DFT results

Task: estimate the DFT (r2SCAN) result for Zn2AlO2N in No. 36.
Answer: shear modulus 66 GPa and Young's modulus 175 GPa